Simulation summary

Crystal, Symmetry, System, Theory, Remark, Theoretical energy gap [eV], observed
ordered ZrSe0.75S0.25, No. 107, -, r2SCAN meta-GGA, -, 0.00, -
LiBiS2, No. 166, -, DD-r2SCANH, -, 2.21, -
Zn3In, No. 139, -, SOGGA, -, 0.00, -
SrRh2As2, No. 139, -, MS2, -, 0.00, -
cubic Th3P4-type titanium(IV) nitride, -, -, r2SCAN meta-GGA, -, 0.52, Ti3N4 (phase not stated): optical gap 0.93 eV
MgZrRhCu, No. 216, -, r2SCAN meta-GGA, -, 0.00, -
VW2, No. 139, "[001], [110] shear strain component = +1.5%", HSE06 hybrid DFT, -, 0.00, -
SrPtSi3, No. 107, at 5 GPa, rev-vdW-DF2, -, 0.00, -
Zr2TaNb5S12, P1, -, DD-RSH-CAM, -, 0.98, -
TiTaAl6, No. 12, -, SCAN, -, 0.00, -
Ga2Te3 (gallium(III) telluride), No. 109, (001) in-plane biaxial strain of +0.75%, r2SCAN+D3(BJ), -, 1.34, unstrained Ga2Te3 (F-43m): band gap 1.1 eV (298 K)
Na2NiZnO4, P2/m, -2.4% uniaxial strain along [100], HSE06 hybrid DFT, doubtful, 1.22, -